compound, symmetry, system, functional, remark, result
Y5Sc4In4, I4/m, "(101) surface, 8.8 Å film", HSE06 hybrid DFT, -, density of states within about 0.2 eV of the Fermi level 0.822 states/eV per atom
Fe2Ir, C2/m, -, DFT (PBEsol), doubtful: it relaxed to a cell whose proportions differ from the given one's by over 8%, density of states within about 0.2 eV of the Fermi level 1.125 states/eV per atom; spin polarisation near the Fermi level 4.19 %; shear modulus (Hill average) 115.1 GPa; Young's modulus (Hill average) 286.6 GPa; largest spin moment on one atom 2.263 μB; Poisson's ratio (Hill average) 0.245
PdCuZnAl, P4mm, "(110) face, 6.4 Å thick film", r2SCAN+D3(BJ), doubtful, density of states within about 0.2 eV of the Fermi level 0.364 states/eV per atom
Hf2Ta2CN3, P-3m1, "(11-20) face, 7.7 Å thick film", HISS, -, density of states within about 0.2 eV of the Fermi level 0.307 states/eV per atom
Zr2IrPtSi2, Pmn2_1, "(100) face, 7.8 Å thick film", SCAN+rVV10, -, density of states within about 0.2 eV of the Fermi level 0.672 states/eV per atom
LaIrAl, -, "(010)-oriented film, ≈8-Å-thick layer with the outermost Al substituted by Sb, indices in the ordered crystal's lattice basis", HSE06 hybrid DFT, -, density of states within about 0.2 eV of the Fermi level 0.381 states/eV per atom
V2Pd3, I4/mmm, "(110) face, 3.8 Å thick film", HSE06 hybrid DFT, -, density of states within about 0.2 eV of the Fermi level 0.701 states/eV per atom
Hf2NiGeSi, C2/m, "(010) face, 7.7 Å thick film", r2SCAN meta-GGA, -, density of states within about 0.2 eV of the Fermi level 0.709 states/eV per atom
Ti2BN, Cmcm, "(001) face, 9.0 Å thick film", HSE06 hybrid DFT, -, density of states within about 0.2 eV of the Fermi level 0.289 states/eV per atom
CuAl5, P4/mmm, "(101) face, 13.6 Å thick film", vdW-DF3-opt2, doubtful, density of states within about 0.2 eV of the Fermi level 0.341 states/eV per atom
Ta6WC7, C2/m, "(100) face, 9.8 Å thick film", DFT (PBEsol), -, density of states within about 0.2 eV of the Fermi level 0.408 states/eV per atom
Rh2CoAl, Fm-3m, "(110) face, 6.3 Å thick film", HSE06 hybrid DFT, -, density of states within about 0.2 eV of the Fermi level 0.182 states/eV per atom; spin polarisation near the Fermi level -17.59 %; largest spin moment on one atom 2.584 μB
SmPt2Ge2, P4/nmm, -, r2SCAN meta-GGA, -, density of states within about 0.2 eV of the Fermi level 0.934 states/eV per atom; spin polarisation near the Fermi level 59.61 %; largest spin moment on one atom 5.298 μB
Y5ScAl4, P4/mmm, "(110) surface, 5.0 Å film", r2SCAN+SOC, doubtful, density of states within about 0.2 eV of the Fermi level 0.969 states/eV per atom
Co2PtCu2, Immm, -, HSE06 hybrid DFT, "doubtful: the cells may be in different spin or electronic states, so their differences needn't come from the stated change", density of states within about 0.2 eV of the Fermi level 0.290 states/eV per atom; spin polarisation near the Fermi level -27.40 %; largest spin moment on one atom 2.246 μB
Zr3N2, R-3c, "(0001) face, 7.8 Å thick film", r2SCAN meta-GGA, -, density of states within about 0.2 eV of the Fermi level 0.460 states/eV per atom